Computed values

With HSE06 ΔSCF on r2SCAN geometries, we obtain for an O atom (neighbours Zn at 1.86 Å (which has 4 O), Zn at 1.93 Å (4 O), In at 2.08 Å (4 O); 2.63 Å from the defect) at an O vacancy holding one H (charge -1; as H on metal; the missing O was bonded to 1 In, 1 Ga and 1 Zn; nearest metals Ga at 1.6 Å, Zn at 1.7 Å, In at 2.5 Å, Zn at 3.2 Å and Ga at 3.2 Å) in non-crystalline In–Ga–Zn oxide with [In]:[Ga]:[Zn] = 1:2:1 (remark: not checked against measurements; a learned potential made the glass; metals trap two of the electrons, and in HSE06 such forms are almost never as stable as charge +1; without the cell's charged background, about 0.2 eV higher per unit of positive charge) a core-level O 1s binding-energy shift (relative to its element's mean in the defect-free film) of -0.64 eV.
Calculations on F on O's site next to Si on Y's site in cubic Y2O3 (space group Ia-3) (charge +2, on the Y site with 6 O at 2.25 to 2.33 Å, atom: O with 1 Si at 1.69 Å and 3 Y at 2.42 to 2.54 Å, 1.7 Å from the defect) with r2SCAN ΔSCF (remark: such values missed their lab check) yield a core-level O 1s binding-energy shift (relative to the perfect crystal) of 1.74 eV, an initial-state part of the O 1s shift (relative to the perfect crystal) of 1.32 eV and a final-state (screening) part of the O 1s shift (relative to the perfect crystal) of 0.42 eV.
Calculations on an O atom (bonded to 1 Al at 2.01 Å, 1 Ti at 2.03 Å and 2 Hf at 2.09 to 2.12 Å; 2.4 Å from the defect's centre; 1.5 Å into the monoclinic HfO2(001) from the electrode's outer plane) at interstitial H (1.8 Å into the monoclinic HfO2(001) from the electrode's outer plane) in a stack of Ti₃AlC(001)/m-HfO₂(001)/Ti₃AlC(001) stack with r2SCAN ΔSCF (remark: atoms' shifts narrowly missed their lab check; one small model of the interface; the stack's own moments are left out) yield a core-level O 1s binding-energy shift (relative to the same atom without the defect) of 0.31 eV.
With r2SCAN ΔSCF on r2SCAN+rVV10 geometries, we obtain for an O atom (bonded to H and C; donating an H bond to O) of intact adsorbed 2,2,6,6-tetramethyl-3,5-heptanedione (enol) on clean Cu(111) surface (coverage = 0.67/nm2) (remark: not checked against measurements) a core-level O 1s binding-energy shift (relative to O bonded to H and C in gaseous Hthd, after adding the adsorbate-free surface's work function) of -0.54 eV, an initial-state part of the O 1s shift (relative to O bonded to H and C in gaseous Hthd, after adding the adsorbate-free surface's work function) of 1.60 eV and a final-state (screening) part of the O 1s shift (relative to O bonded to H and C in gaseous Hthd, after adding the adsorbate-free surface's work function) of -2.14 eV.
Calculations on a complex of F at the O position and Zn at the Ga position in monoclinic Ga₂O₃ (charge 0, on the O site with 3 Ga at 1.84 to 1.94 Å and the Ga site with 4 O at 1.84 to 1.87 Å, atom: O with 2 Ga at 1.81 to 1.88 Å and 1 Zn at 1.87 Å, 1.9 Å from the defect) with PBEsol ΔSCF on r2SCAN geometries (remark: such values missed their lab check) yield a core-level O 1s binding-energy shift (relative to the same site in the perfect crystal) of -0.50 eV and a core-level O 1s binding-energy shift (relative to the mean over O's sites in the perfect crystal) of -0.39 eV.
Calculations on an O atom (of a hydroxyl; neighbours Ga at 1.88 Å (which has 4 O), Ga at 1.90 Å (4 O); H at 1.003 Å; 1.0 Å from the defect) at interstitial H (charge +1; as a hydroxyl; nearest metals Ga at 2.4 Å, Ga at 2.5 Å, Zn at 2.8 Å, Zn at 2.8 Å and Ga at 3.0 Å) in amorphous Ga-Zn-O with Ga:Zn = 1:1 with r2SCAN ΔSCF (remark: a learned potential made the glass; without the cell's charged background, about 0.2 eV higher per unit of positive charge) yield a core-level O 1s binding-energy shift (relative to its element's mean in the defect-free film) of 2.20 eV.
Calculations on an O atom (bonded to 1 Si at 1.60 Å and 1 Ti at 1.85 Å with an angle of 140°; bonded to the added Ti; 3.4 Å into the amorphous SiO2 from the electrode's outer plane) at Ti on Si's site (2.6 Å into the amorphous SiO2 from the electrode's outer plane) in a stack of Ru(0001)/a-SiO₂/Ru(0001) stack with 1.1 extra O atoms per nm² with r2SCAN ΔSCF (remark: atoms' shifts narrowly missed their lab check; one small model of the interface) yield a core-level O 1s binding-energy shift (relative to the same atom without the defect) of -1.35 eV.
With HSE06 ΔSCF, we obtain for an O atom (bonded to 1 H at 1.00 Å, 1 Ga at 1.88 Å and 1 In at 2.12 Å; bonded to the added H; 2.5 Å into the amorphous InGa3Zn2O8 from the interface) at a Ga vacancy with added 2 H (charge -1; 2.9 Å into the amorphous InGa3Zn2O8 from the interface) in a stack of all-amorphous HfO₂-on-InGa₃Zn₂O₈ stack (remark: atoms' shifts narrowly missed their lab check; one small model of the interface; includes a wider rearrangement of the stack) a core-level O 1s binding-energy shift (relative to the same atom without the defect) of 1.30 eV.
With r2SCAN ΔSCF on r2SCAN+rVV10 geometries, we obtain for an O atom (in C3H11AlNO3; bonded to 2 O) of the adsorbed product of the step O-AlH2(NMe3)* + O3 → O-AlH(NMe3)(OOOH)* (earlier: AlH3(NMe3) binds at O-H and loses H as H2) on α-cristobalite SiO2(101) with 4.9 single silanols per nm² (coverage 0.61 per nm²) (remark: not checked against measurements; the product may have lower forms; less sure, as electrons probably drifted into a level that the hole pulls down) a core-level O 1s binding-energy shift (relative to O bonded to 2 O in gaseous O3) of -5.65 eV and a final-state (screening) part of the O 1s shift (relative to O bonded to 2 O in gaseous O3) of -1.82 eV.
Calculations on an O atom (bonded to Ru, and to Ta of the surface; one of 4 alike) of intact adsorbed RuO4 on bare cubic TaN(100), distorted (coverage 0.65 per nm²) with PBEsol ΔSCF on r2SCAN+rVV10 geometries (remark: not checked against measurements; the thin slab distorts; the surface is metastable, as it has a lower form; partly dissociated, with a bond stretched by over 18%; may be in another magnetic state; the slab is probably too thin, so it may be 0.4 eV off; a bond of the surface opens) yield a core-level O 1s binding-energy shift (relative to O bonded to Ru in gaseous RuO4, after adding the adsorbate-free surface's work function) of -5.63 eV.
With PBEsol ΔSCF on HSE06 geometries, we obtain for an O atom (bonded to 3 Ga at 1.86 to 1.96 Å; 3.0 Å from the defect's centre; 3.1 Å into the β-Ga2O3 from the interface) at an O vacancy (charge 0; 3.1 Å into the β-Ga2O3 from the interface) in a stack of non-crystalline Al₂O₃ on the (2̄01) plane of beta-phase Ga₂O₃ (remark: atoms' shifts narrowly missed their lab check; one small model of the interface; the glass has partly ordered) a core-level O 1s binding-energy shift (relative to the same atom without the defect) of -0.01 eV, an initial-state part of the O 1s shift (relative to the same atom without the defect) of 0.11 eV and a final-state (screening) part of the O 1s shift (relative to the same atom without the defect) of -0.12 eV.
Calculations on an O atom (bonded to 2 Si at 1.58 to 1.59 Å with an angle of 161°; 4.7 Å from the defect's centre; 4.9 Å into the amorphous SiO2 from the interface) at an O vacancy (charge 0; 2.0 Å into the amorphous SiO2 from the interface) in a stack of SiO₂/4H-SiC(112̄0) stack with r2SCAN ΔSCF on HSE06 geometries (remark: atoms' shifts narrowly missed their lab check; one small model of the interface) yield a core-level O 1s binding-energy shift (relative to the mean line inside the amorphous SiO2 without the defect) of -0.04 eV.
Calculations on an O atom (bonded to 3 Pd of the surface) of reacted O3 (split into O2 (on Pd) and O (on Pd)) on clean Pd(111) surface (coverage = 0.95/nm2) with PBEsol ΔSCF on r2SCAN+rVV10 geometries (remark: not checked against measurements; other products may be lower) yield a core-level O 1s binding-energy shift (relative to O bonded to O in gaseous O3, after adding the adsorbate-free surface's work function) of -6.57 eV.
With HSE06 ΔSCF on r2SCAN geometries, we obtain for Ga on Ge's site next to Sb on Ge's site in rutile GeO2 (space group P42/mnm) (charge 0, atom: O with 1 Ge at 1.87 Å, 1 Sb at 1.93 Å and 1 Ga at 1.96 Å, 1.9 Å from the defect) (remark: such values missed their lab check) a core-level O 1s binding-energy shift (relative to the perfect crystal) of -0.03 eV.
With r2SCAN ΔSCF, we obtain for an O atom (of a hydroxyl; neighbours Zn at 2.04 Å (which has 4 O), Zn at 2.12 Å (5 O), Zn at 2.34 Å (4 O); H at 0.995 Å; 1.0 Å from the defect) at interstitial H (charge -1; as a hydroxyl; nearest metals Zn at 2.3 Å, Zn at 2.4 Å, Zn at 2.5 Å, Ga at 2.5 Å and Zn at 2.7 Å) in amorphous Ga-Zn-O with Ga:Zn = 1:5 (remark: a learned potential made the glass; metals trap two of the electrons, and in HSE06 such forms are almost never as stable as charge +1; includes a lasting rearrangement of the glass; without the cell's charged background, about 0.2 eV higher per unit of positive charge) a core-level O 1s binding-energy shift (relative to its element's mean in the defect-free film) of 0.55 eV.
With PBEsol ΔSCF on HSE06 geometries, we obtain for an O atom (bonded to 2 Si at 1.65 to 1.67 Å with an angle of 138°; 2.4 Å from the defect's centre; 0.1 Å into the Si0.75Ge0.25 from the Si0.75Ge0.25/SiO2 interface at the channel's upper face) at a Si dangling bond (backed by one Ge, one O and one Si) with added Br (charge 0; 0.2 Å into the Si0.75Ge0.25 from the Si0.75Ge0.25/SiO2 interface at the channel's upper face) in a stack of HfO₂/SiO₂ on (001) Si₀.₇₅Ge₀.₂₅ coherently strained to silicon (remark: atoms' shifts narrowly missed their lab check; one small model of the interface; the alloy is an ordered stand-in) a core-level O 1s binding-energy shift (relative to the same atom without the defect) of 0.14 eV, an initial-state part of the O 1s shift (relative to the same atom without the defect) of 0.21 eV and a final-state (screening) part of the O 1s shift (relative to the same atom without the defect) of -0.07 eV.
Calculations on an O atom (bonded to 2 Si at 1.62 to 1.63 Å with an angle of 139°; 2.9 Å from the defect's centre; 0.7 Å into the amorphous SiO2 from the Si/SiO2 interface at the channel's upper face) at a Si dangling bond (backed by two Si and one O) with added SH (charge 0; at the Si/SiO2 interface at the channel's upper face) in a stack of HfO₂ on SiO₂/Si(001) with r2SCAN ΔSCF on HSE06 geometries (remark: atoms' shifts narrowly missed their lab check; one small model of the interface) yield a core-level O 1s binding-energy shift (relative to the mean line inside the amorphous SiO2 on the channel's upper face without the defect) of -0.58 eV.
With PBEsol ΔSCF on r2SCAN+rVV10 geometries, we obtain for an O atom (in a molecule with no bond to the surface; bonded to H and C; donating an H bond to O) of intact adsorbed EtCOOH on hydroxylated α-Al₂O₃(0001) (15.3 bridging OH/nm²) (coverage = 0.73/nm2) (remark: not checked against measurements) a core-level O 1s binding-energy shift (relative to O bonded to H and C in gaseous EtCOOH) of -2.52 eV.
With r2SCAN ΔSCF, we obtain for the O atom (of those within 4 Å) whose 1s level changes most at interstitial H (charge -1) in amorphous In-Ga-Zn oxide (In:Ga:Zn = 2:1:2) (remark: not checked against measurements; a learned potential made the glass; without the cell's charged background, about 0.2 eV higher per unit of positive charge; some sites aren't minima in HSE06; some sites include a lasting rearrangement of the glass; most sites probably have a lower form) a core-level O 1s binding-energy shift (relative to its element's mean in the defect-free film, mean over 28 sites) of -0.40 eV, a core-level O 1s binding-energy shift (relative to its element's mean in the defect-free film, lowest of 28 sites) of -0.84 eV, a core-level O 1s binding-energy shift (relative to its element's mean in the defect-free film, highest of 28 sites) of 0.86 eV, a core-level O 1s binding-energy shift (relative to its element's mean in the defect-free film, mean over the 3 sites where it's bonded to 2 In and 2 Zn) of -0.42 eV, a core-level O 1s binding-energy shift (relative to its element's mean in the defect-free film, mean over the 4 sites where it's bonded to 3 In) of -0.70 eV and a core-level O 1s binding-energy shift (relative to its element's mean in the defect-free film, mean over the 5 sites where it's bonded to 1 In, 1 Ga and 1 Zn) of -0.76 eV.
With HSE06 ΔSCF on r2SCAN geometries, we obtain for an O atom (neighbours Zn at 1.97 Å (which has 4 O), In at 2.20 Å (3 O), In at 2.23 Å (6 O), In at 2.41 Å (6 O); 2.62 Å from the defect) at an O vacancy (charge 0; the missing O was bonded to 1 In and 2 Zn; nearest metals In at 1.3 Å, Zn at 1.7 Å, Zn at 2.7 Å, Zn at 2.8 Å and Zn at 3.2 Å) in amorphous In-Ga-Zn oxide (In:Ga:Zn = 5:1:6) (remark: not checked against measurements; a learned potential made the glass; includes a lasting rearrangement of the glass) a core-level O 1s binding-energy shift (relative to its element's mean in the defect-free film) of 0.10 eV.
With HSE06 ΔSCF on r2SCAN geometries, we obtain for an O atom (of a hydroxyl; neighbours In at 2.24 Å (which has 6 O), In at 2.40 Å (6 O), In at 2.47 Å (6 O); H at 0.977 Å; 0.98 Å from the defect) at interstitial H (charge +1; as a hydroxyl; nearest metals In at 2.4 Å, In at 2.6 Å, In at 2.6 Å, In at 2.8 Å and In at 2.9 Å) in amorphous In-Ga-O with In:Ga = 3:1 (remark: a learned potential made the glass; without the cell's charged background, about 0.2 eV higher per unit of positive charge) a core-level O 1s binding-energy shift (relative to its element's mean in the defect-free film) of 1.29 eV.
With r2SCAN ΔSCF, we obtain for an O atom (of a hydroxyl; neighbours Ga at 1.99 Å (which has 5 O), Ga at 2.18 Å (6 O), In at 2.25 Å (6 O); H at 0.967 Å; 0.97 Å from the defect) at interstitial H (charge -1; as a hydroxyl; nearest metals Ga at 2.4 Å, Ga at 2.7 Å, In at 2.7 Å, Ga at 2.8 Å and In at 3.2 Å) in amorphous In-Ga-O with In:Ga = 1:5 (remark: a learned potential made the glass; it may ionize in a larger cell; metals trap two of the electrons, and in HSE06 such forms are almost never as stable as charge +1; without the cell's charged background, about 0.2 eV higher per unit of positive charge) a core-level O 1s binding-energy shift (relative to its element's mean in the defect-free film) of 1.57 eV.
Calculations on an O atom (neighbours Zn at 1.95 Å (which has 4 O), In at 2.06 Å (5 O), In at 2.11 Å (6 O), Zn at 2.25 Å (4 O); 2.61 Å from the defect) at an O vacancy with one H 2.1 Å away (charge -1; as H on metal; the missing O was bonded to 2 In and 2 Zn; the metals nearest to the vacant site are Zn at 1.7 Å, In at 2.0 Å, Zn at 2.3 Å, In at 2.6 Å and Zn at 2.6 Å) in amorphous In-Zn-O with In:Zn = 1:3 with HSE06 ΔSCF on r2SCAN geometries (remark: not checked against measurements; a learned potential made the glass; it may ionize in a larger cell; metals trap two of the electrons, and in HSE06 such forms are almost never as stable as charge +1; without the cell's charged background, about 0.2 eV higher per unit of positive charge) yield a core-level O 1s binding-energy shift (relative to its element's mean in the defect-free film) of -0.03 eV.
With HSE06 ΔSCF on r2SCAN geometries, we obtain for an O atom (neighbours Ga at 1.93 Å (which has 3 O), Ga at 1.97 Å (4 O), Zn at 2.10 Å (5 O), In at 2.27 Å (5 O); 2.87 Å from the defect) at an O vacancy (charge 0; the missing O was bonded to 2 Ga and 1 Zn; nearest metals Ga at 1.5 Å, Ga at 1.5 Å, Zn at 2.0 Å, Ga at 2.9 Å and Zn at 3.5 Å) in non-crystalline In–Ga–Zn oxide with [In]:[Ga]:[Zn] = 1:3:2 (remark: not checked against measurements; a learned potential made the glass) a core-level O 1s binding-energy shift (relative to its element's mean in the defect-free film) of 0.28 eV.
Calculations on an O atom (neighbours Ga at 1.86 Å (which has 4 O), In at 2.13 Å (5 O), In at 2.14 Å (6 O); 3.25 Å from the defect) at an O vacancy (charge +2; the missing O was bonded to 2 In and 1 Ga; nearest metals In at 2.1 Å, In at 2.4 Å, Ga at 2.8 Å, Ga at 3.1 Å and Zn at 3.3 Å) in amorphous In-Ga-Zn oxide (In:Ga:Zn = 2:3:1) with LAK ΔSCF on r2SCAN geometries (remark: not checked against measurements; a learned potential made the glass; includes a lasting rearrangement of the glass; without the cell's charged background, about 0.2 eV higher per unit of positive charge) yield a core-level O 1s binding-energy shift (relative to its element's mean in the defect-free film) of -0.44 eV.
Calculations on an O atom (of a hydroxyl; neighbours Ga at 1.94 Å (which has 5 O), In at 2.31 Å (6 O); H at 0.968 Å; 0.97 Å from the defect) at interstitial H (charge +1; as a hydroxyl; nearest metals Ga at 2.4 Å, Ga at 2.6 Å, In at 2.8 Å, In at 3.1 Å and Zn at 3.3 Å) in amorphous InGaZnO₄ with a low mass density of 5.24 g cm⁻³ with r2SCAN ΔSCF (remark: a learned potential made the glass; includes a lasting rearrangement of the glass; without the cell's charged background, about 0.2 eV higher per unit of positive charge) yield a core-level O 1s binding-energy shift (relative to its element's mean in the defect-free film) of 1.36 eV.
With HSE06 ΔSCF on r2SCAN+rVV10 geometries, we obtain for an O atom (bonded to C; 3.7 Å above the adsorbate-free surface's top heavy atom) of intact adsorbed Mo(CO)6 on bare monoclinic HfO2(001) (coverage 0.95 per nm²) (remark: not checked against measurements; the surface is metastable, as it has a lower form; a bond of the surface opens) a core-level O 1s binding-energy shift (relative to O bonded to C in gaseous hexacarbonylmolybdenum) of -0.83 eV.
With r2SCAN ΔSCF, we obtain for an O atom (neighbours In at 2.04 Å (which has 5 O), In at 2.07 Å (5 O), In at 2.15 Å (6 O); 2.74 Å from the defect) at an O vacancy holding one H (charge -1; as H on metal; the missing O was bonded to 3 In and 1 Zn; nearest metals In at 2.1 Å, In at 2.1 Å, Zn at 2.2 Å, In at 2.6 Å and Zn at 3.7 Å) in non-crystalline In–Ga–Zn oxide with [In]:[Ga]:[Zn] = 10:1:1 (remark: not checked against measurements; a learned potential made the glass; it may ionize in a larger cell; metals trap two of the electrons, and in HSE06 such forms are almost never as stable as charge +1; without the cell's charged background, about 0.2 eV higher per unit of positive charge) a core-level O 1s binding-energy shift (relative to its element's mean in the defect-free film) of -0.27 eV.
Calculations on a surface O atom (bonded to 3 La, and to Mo of the adsorbate; 0.8 Å below the adsorbate-free surface's top heavy atom) beside intact adsorbed MoO2Cl2 on hydroxylated hexagonal La₂O₃(0001) with a surface OH concentration of 10.0 × 10¹⁴ cm⁻² (coverage = 0.83/nm2) with HSE06 ΔSCF on r2SCAN+rVV10 geometries (remark: its lab check passed, but had no case like this; one of several forms of this termination; the surface is metastable, as it has a lower form; partly dissociated, with a bond stretched by over 18%; the substrate's O line converged slowly; a bond of the surface opens; a little less sure, as it converged slowly) yield a core-level O 1s binding-energy shift (relative to the substrate's own line) of 1.88 eV.
With LAK ΔSCF on r2SCAN geometries, we obtain for an O atom (neighbours Ga at 1.90 Å (which has 5 O), In at 2.10 Å (4 O), In at 2.25 Å (6 O); 2.46 Å from the defect) at an O vacancy with one H 4.1 Å away (charge -1; as H on metal; the missing O was bonded to 1 In and 2 Ga; the metals nearest to the vacant site are In at 1.6 Å, In at 1.6 Å, In at 2.9 Å, In at 3.2 Å and Ga at 3.5 Å) in amorphous In-Ga oxide (In:Ga = 2:1) (remark: not checked against measurements; a learned potential made the glass; metals trap two of the electrons, and in HSE06 such forms are almost never as stable as charge +1; without the cell's charged background, about 0.2 eV higher per unit of positive charge) a core-level O 1s binding-energy shift (relative to its element's mean in the defect-free film) of -1.17 eV.
Calculations on a complex of La at the Hf position and a Si-on-Hf antisite in hafnon (HfO₄Si) (charge -1, atom: O with 1 Si at 1.60 Å and 1 Hf at 2.11 Å, 2.7 Å from the defect) with PBEsol ΔSCF on r2SCAN geometries (remark: such values missed their lab check) yield a core-level O 1s binding-energy shift (relative to the perfect crystal) of -1.33 eV.
With HSE06 ΔSCF, we obtain for an O atom (bonded to 3 Al at 1.85 to 1.94 Å; 5.0 Å from the defect's centre; 0.6 Å into the amorphous Al2O3 from the interface) at an O vacancy (charge +2; 1.0 Å into the amorphous InGaZn4O7 from the interface) in a stack of all-amorphous Al₂O₃-on-InGaZn₄O₇ stack (remark: atoms' shifts narrowly missed their lab check; one small model of the interface; includes a wider rearrangement of the stack) a core-level O 1s binding-energy shift (relative to the mean line inside the amorphous Al2O3 without the defect) of 1.34 eV.